Simulation summary

According to hybrid DFT (HSE06), a complex of carbon incorporated on the oxygen sublattice and hafnium incorporated on the aluminum sublattice in alpha-Al2O3 (charge 0, spin 1/2, about C1 symmetry, nucleus: O with 4 Al at 1.86 to 1.97 Å, 2.63 Å from the atom with the most spin) has a principal component of A(¹⁷O) with the smallest absolute value of -19.1 MHz, a ¹⁷O HFC principal value Aii (second largest in magnitude) of -19.1 MHz, a ¹⁷O principal hyperfine coupling constant (largest in magnitude) of -35.5 MHz and an A_iso^core(¹⁷O) of 3.97 MHz.

At the hybrid DFT (HSE06) level, cadmium incorporated on the zirconium sublattice in m-ZrO2 (charge -1, spin 1/2, about C1 symmetry, nucleus: O with 3 Zr at 2.08 to 2.17 Å and 1 O at 2.39 Å, 2.39 Å from the atom with the most spin) (remark: this charge is never the stable one) shows a principal component of A(¹⁷O) with the smallest absolute value of -2.41 MHz, a ¹⁷O HFC principal value Aii (second largest in magnitude) of -3.10 MHz, a ¹⁷O principal hyperfine coupling constant (largest in magnitude) of -95.4 MHz and an A_iso^core(¹⁷O) of 26.4 MHz.

According to hybrid DFT (HSE06), a complex of yttrium incorporated on the hafnium sublattice and zirconium incorporated on the hafnium sublattice in monoclinic HfO2 (P21/c) (charge +1, spin 1, about C1 symmetry, nucleus: O with 3 Hf at 2.06 to 2.16 Å, 2.6 Å from the atom with the most spin) has a principal component of A(¹⁷O) with the smallest absolute value of -0.25 MHz, a ¹⁷O HFC principal value Aii (second largest in magnitude) of -0.31 MHz, a ¹⁷O principal hyperfine coupling constant (largest in magnitude) of -23.6 MHz and an A_iso^core(¹⁷O) of 6.55 MHz.

According to hybrid DFT (HSE06), manganese incorporated on the zinc sublattice in wurtzite ZnO (charge 0, spin 5/2, about C3v symmetry, nucleus: O with 4 Zn at 1.97 to 1.98 Å, 4.97 Å from the atom with the most spin, mean of 9 alike) has a principal component of A(¹⁷O) with the smallest absolute value of -0.29 MHz, a ¹⁷O HFC principal value Aii (second largest in magnitude) of -0.31 MHz, a ¹⁷O principal hyperfine coupling constant (largest in magnitude) of -0.62 MHz and an A_iso^core(¹⁷O) of 0.02 MHz.